Computed values

| formula | case | method | remark | result |
|---|---|---|---|---|
| bare Cu(111) | reaction Ru(dmbd)(CO)3 → Ru(dmbd)(CO)2* + CO* (Ru(dmbd)(CO)3 = tricarbonyl(2,3-dimethylbutadiene)ruthenium) at a full inhibitor layer of 3-hexyne (bound by hexyne → C6H9* + ½ H2; 2.7 per nm²), less one molecule per cell,, 1.48 nm² cell | r²SCAN+rVV10 | the inhibitors move aside, over an unknown barrier | q_B(reacting Ru, TS) from Bader charge analysis 0.69 e; q_B(reacting C, TS) from Bader charge analysis 0.64 e |
| InGaZnO4 quenched into the amorphous state at 3 K ps⁻¹ | O atom (bonded to 1 Ga and 3 Zn; 3.05 Å from the defect) at an O vacancy (charge 0; the missing O was bonded to 1 Ga and 2 Zn; nearest metals Ga at 1.4 Å, Zn at 1.8 Å, Zn at 1.9 Å, Ga at 2.9 Å and Ga at 3.0 Å) | HSE06 on r²SCAN geometries | such values missed their lab check; a learned potential made the glass | ¹⁷O quadrupole coupling constant (C_Q) 2.07 MHz |
| reaction (Cp)* → CHCHCHCHCH* on Rh(111) precovered with 9.9 O per nm² | in-plane cell area 1.01 nm² | harmonic transition-state theory on RPBE//rev-vdW-DF2 | the layer rearranges into a higher form than its reference, and a lower one may exist; the search may have missed a lower arrangement of the layer | log10 of the rate constant of the forward reaction in s⁻¹ at 200 °C -4.1; log10 of the rate constant of the forward reaction in s⁻¹ at 300 °C -1.1; log10 of the rate constant of the forward reaction in s⁻¹ at 400 °C 1.0; log10(k_rev/s⁻¹) at 300 °C 12.7 |
| unsupported (10-10) slab of corundum-type α-Al2O3 (space group R-3c) containing 12 cation layers | indexed with a = 4.8 Å, b = 4.8 Å, c = 13.0 Å, coverage of 3 H2O per 62 Å² on each surface | r²SCAN+rVV10 | this method missed its lab check | γ_surf (mean of both faces, relative to the crystal and free H2O at 0 K) 0.94 J/m²; E_ads per H2O on the clean slab (negative if exothermic) -2.196 eV |